compound; case; method; remark; result
CH₃ loss from Al(acac)(CH₃)₂* giving Al(acac)(CH₃)* + CH₃* on Mo(111); acac: acetylacetonate; harmonic transition-state theory on optB88-vdW//rev-vdW-DF2; the same calculation in rev-vdW-DF2 missed its lab check on barriers; "log10 k_fwd (s⁻¹) at 200 °C 7.3; log₁₀(k_−1/s⁻¹), reverse step, per site with θ = 1 for each reacting adsorbate, T = 300 °C 6.0"
reaction (CH3)2NNH2* → N(CH3)2* + NH2* on Ru(0001) precovered with 1.3 hfac per nm²; 1.59 nm² cell, hfac: hexafluoroacetylacetonate; harmonic transition-state theory on RPBE//rev-vdW-DF2; may be too fast, as any rise to the separated fragments isn't counted; "log10 k_fwd (s⁻¹) at 200 °C 8.7; log10 k_fwd (s⁻¹) at 300 °C 9.5; log10 k_fwd (s⁻¹) at 400 °C 10.2"
reaction Ir(EtCp)(chd)* + O* → Ir(EtCp)* + cyclo[CH(O)CHCH2CH2CHCH]* on Ir(111) precovered with 5.0 O per nm²; 1.61 nm² cell, chd: 1,3-cyclohexadiene; harmonic transition-state theory on rev-vdW-DF2; "this method missed its lab check on clean surfaces' barriers; an adsorbed state may be short-lived; the barrier may be too high, as the path starts above the reactants' lowest state; a lower path, on which other bonds change too, may exist; the barrier may be too low, as DFT didn't follow the whole path; the path may rise further; only an estimate, as no saddle converged; may be too fast, as any rise to the separated fragments isn't counted"; "200 °C forward rate constant per site at unit coverages, log10(k/s⁻¹) -12.6; 300 °C forward rate constant per site at unit coverages, log10(k/s⁻¹) -8.1; 400 °C forward rate constant per site at unit coverages, log10(k/s⁻¹) -4.9"
reaction Rh(MeCp)(chd)* → Rh(cyclo[C(CH2)CHCHCHCH])(chd)* + H* on Rh(111) precovered with 7.6 O per nm²; 1.57 nm² cell, chd: 1,3-cyclohexadiene; harmonic transition-state theory on RPBE//rev-vdW-DF2; "includes a transfer of charge that depends on the cell, and is probably overstated; the layer has a lower arrangement that the search missed; the barrier may be too high, as the path starts above the reactants' lowest state; the layer rearranges into a higher form than its reference, and a lower one may exist; the search may have missed a lower arrangement of the layer; may be too fast, as any rise to the separated fragments isn't counted"; "log10 k_fwd (s⁻¹) at 200 °C -7.2; log10 k_fwd (s⁻¹) at 300 °C -3.9; log10 k_fwd (s⁻¹) at 400 °C -1.5"
reaction cyclo[CH₂CH₂CHCHCH₂CHCHCH]* → cyclo[CH₂CHCHCH₂CHCHCHCH]* + H* on Al/Cu-terminated θ-CuAl₂(101); -; harmonic transition-state theory on RPBE//rev-vdW-DF2; -; "log10 k_fwd (s⁻¹) at 200 °C 2.6; log10 k_fwd (s⁻¹) at 300 °C 4.5; log10 k_fwd (s⁻¹) at 400 °C 5.8"
reaction Al(EtCp)Cl2* → AlCl2* + (EtCp)* on Al-terminated NiAl(100); -; harmonic transition-state theory on RPBE//rev-vdW-DF2; an adsorbate's ring lies on the surface, and has nearly left its metal; "log10 k_fwd (s⁻¹) at 200 °C 12.5; log10 k_fwd (s⁻¹) at 300 °C 12.5; log10 k_fwd (s⁻¹) at 400 °C 12.6"
decomposition of Al(CH3)2(Cp)* into Al(CH₃)₂* and (Cp)* on Al/Ru-terminated RuAl(110); -; harmonic transition-state theory on RPBE//rev-vdW-DF2; "an adsorbate's ring lies on the surface, and has nearly left its metal; further bonds break past the saddle"; "log10 k_fwd (s⁻¹) at 200 °C 10.1; log10 k_fwd (s⁻¹) at 300 °C 10.8; log10 k_fwd (s⁻¹) at 400 °C 11.3"